Calculated properties

monoclinic indium niobate (InNbO4) [P2/c, monoclinic], ε_[100] = +0.8%, uniaxial
functional: r2SCAN
remark: doubtful
CBM effective mass: 1.14 mₑ

tetragonal C6H8FNTe2 [P4_1, tetragonal]
functional: rVV10
calculated min. direct gap: 1.375 eV

WCu3 [P4/mmm]
functional: LDA
average DOS within approximately ±0.2 eV of the Fermi level: 0.531 states/eV per atom
Fermi-surface average of v_F: 5.185 10⁵ m/s

triclinic C14H30Cl2N4O8 [P1, triclinic], under 3 GPa pressure
functional: PET-MAD-S 1.6+D3(BJ) (machine-learned potential)
remark: without LO-TO splitting
maximum zone-center phonon frequency (no LO-TO splitting): 3497 cm-1

cubic MgAu2Ga [Fm-3m, cubic], lattice parameters set to MgAu2Al values
functional: TM
average DOS within approximately ±0.2 eV of the Fermi level: 0.267 states/eV per atom

tetragonal Mg2TiNbIr2Zn2 [P-4m2, tetragonal]
functional: PBEsol
average DOS within approximately ±0.2 eV of the Fermi level: 0.627 states/eV per atom
Hill shear modulus: 53.83 GPa
E_Hill: 144.9 GPa
elastic tensor component C11: 250.8 GPa
elastic tensor component C12: 80.03 GPa
elastic tensor component C13: 138.5 GPa

trigonal Ca2PdAu3Ga2 [P3m1, trigonal]
functional: vdW-DF3-opt2
average DOS within approximately ±0.2 eV of the Fermi level: 0.473 states/eV per atom

trigonal InAl5NSb5 [P3m1, trigonal]
functional: r2SCAN
D_calc: 4.454 g/cc
⟨d_NN⟩: 2.503 angstrom
unit cell dimension a: 4.249 angstrom
unit-cell parameter c: 20.81 angstrom
average of the 4 shortest interatomic distances from the N site: 2.327 angstrom